First-principles data

compound  space group  system  method  remark  result
LaMo6Se8  R-3  (11-20) surface  the study of adsorption in HSE06+D4 (starting from r²SCAN's structures)  -  HSE06+D4 adsorption energy of hydrogen -0.08 eV
pyrophanite (MnTiO3)  R-3  (0001) surface  the study of adsorption in HSE06+D4 (starting from r²SCAN's structures)  -  HSE06+D4 adsorption energy of hydrogen 0.84 eV
InMgAgSe3  Cm  (0 1 0)-oriented surface  the study of adsorption in HSE06+D4 (starting from r²SCAN+rVV10's structures)  at this coverage  HSE06+D4 adsorption energy of hydrogen 1.16 eV
Ag2BaGeS4  I-42m  (1 0 0)-oriented surface, slab: large  the study of adsorption in HSE06+D4 (starting from r²SCAN+rVV10's structures)  -  HSE06+D4 adsorption energy of hydrogen 1.13 eV
CuRu3Tb4  P4/mmm  (1 1 2)-oriented surface  the study of adsorption in HSE06+D4 (starting from r²SCAN's structures)  -  HSE06+D4 adsorption energy of hydrogen -1.25 eV; CH3 adsorption energy (HSE06+D4) -0.50 eV; ΔΔE_ads(H − CH3) with the D4-corrected HSE06 hybrid functional -0.75 eV
Ga2InN3  Cmc21  (3 1 0)-oriented surface  the study of adsorption in HSE06+D4 (starting from r²SCAN's structures)  -  HSE06+D4 adsorption energy of hydrogen -1.39 eV
ZrMg4  I4/mmm  (0 0 1)-oriented surface  the study of adsorption in HSE06+D4 (starting from r²SCAN's structures)  -  HSE06+D4 adsorption energy of hydrogen 0.08 eV; HSE06+D4 adsorption energy of sulfur -2.61 eV; ΔE_H* − ΔE_S* at the HSE06-D4 level 2.68 eV
Cu2PS4  I-42m  (1 0 1)-oriented surface  the study of adsorption in HSE06+D4 (starting from r²SCAN's structures)  -  HSE06+D4 adsorption energy of hydrogen -0.77 eV; HSE06+D4 adsorption energy of sulfur 0.55 eV; ΔE_H* − ΔE_S* at the HSE06-D4 level -1.32 eV
HfRuGa  P-62m  (11-21) surface  the study of adsorption in HSE06+D4 (starting from r²SCAN's structures)  on one of two sides that nearly tie  HSE06+D4 adsorption energy of hydrogen -1.21 eV
MoWB  Fmmm  (1 0 0)-oriented surface  the study of adsorption in HSE06+D4 (starting from r²SCAN's structures)  -  HSE06+D4 adsorption energy of hydrogen -1.21 eV
chalcopyrite GaCuTe2  -  (1 1 0)-oriented surface  the study of adsorption in HSE06+D4 (starting from r²SCAN's structures)  at this coverage  HSE06+D4 adsorption energy of hydrogen 0.65 eV
ordered Hf0.2Zr0.8C  R-3m  (10-110)-oriented surface  the study of adsorption in HSE06+D4 (starting from r²SCAN's structures)  -  HSE06+D4 adsorption energy of hydrogen -0.81 eV; OH adsorption energy (HSE06+D4) -0.006 eV; ΔΔE_ads(H − OH) with the D4-corrected HSE06 hybrid functional -0.81 eV
SnBeCu2Te4  I-42m  (0 0 1)-oriented surface, slab: large  the study of adsorption in HSE06+D4 (starting from r²SCAN+rVV10's structures)  at this coverage  HSE06+D4 adsorption energy of hydrogen 0.96 eV
chalcopyrite ZnSiAs2  I-42d  (110) surface  the study of adsorption in HSE06+D4 (starting from r²SCAN's structures)  -  HSE06+D4 adsorption energy of hydrogen -0.08 eV
ordered Hf0.25Ti0.75N  Cmmm  (2 0 1)-oriented surface  the study of adsorption in HSE06+D4 (starting from r²SCAN's structures)  -  HSE06+D4 adsorption energy of hydrogen -0.41 eV; OH adsorption energy (HSE06+D4) -1.862 eV; ΔΔE_ads(H − OH) with the D4-corrected HSE06 hybrid functional 1.45 eV
Mo2Ge2C  P63/mmc  (0001) surface  the study of adsorption in HSE06+D4 (starting from r²SCAN's structures)  -  HSE06+D4 adsorption energy of hydrogen -0.51 eV; HSE06+D4 adsorption energy of chlorine -1.00 eV; ΔE_H* − ΔE_Cl* at the HSE06-D4 level 0.49 eV
HgAg2GeTe4  I-4  (1 0 1)-oriented surface  the study of adsorption in HSE06+D4 (starting from r²SCAN's structures)  at this coverage  HSE06+D4 adsorption energy of hydrogen 0.77 eV
Au7CaSr12  R-3  (11-20)-oriented surface  the study of adsorption in HSE06+D4 (starting from r²SCAN's structures)  -  HSE06+D4 adsorption energy of hydrogen -0.44 eV
TaMoB3  Cmcm  (131) surface  the study of adsorption in HSE06+D4 (starting from r²SCAN's structures)  -  HSE06+D4 adsorption energy of hydrogen -0.44 eV; HSE06+D4 adsorption energy of sulfur -2.35 eV; ΔE_H* − ΔE_S* at the HSE06-D4 level 1.91 eV
PbGaO4B  Pnma  (1 0 1)-oriented surface  the study of adsorption in HSE06+D4 (starting from r²SCAN's structures)  -  HSE06+D4 adsorption energy of hydrogen 0.214 eV
Cu3PdSm4  Pmm2  (0 0 1)-oriented surface  the study of adsorption in HSE06+D4 (starting from r²SCAN's structures)  -  HSE06+D4 adsorption energy of hydrogen -0.69 eV; CO adsorption energy (HSE06+D4) -1.76 eV; ΔΔE_ads(H − CO) with the D4-corrected HSE06 hybrid functional 1.08 eV
Zn2SeS  P-4m2  (112) surface  the study of adsorption in HSE06+D4 (starting from r²SCAN's structures)  -  HSE06+D4 adsorption energy of hydrogen 1.72 eV
ordered Ga0.2Al0.8Sb  Imm2  (0 1 0)-oriented surface  the study of adsorption in HSE06+D4 (starting from r²SCAN's structures)  -  HSE06+D4 adsorption energy of hydrogen 0.43 eV
NiTaSi  Pnma  (2 1 0)-oriented surface  the study of adsorption in HSE06+D4 (starting from r²SCAN's structures)  -  HSE06+D4 adsorption energy of hydrogen -0.99 eV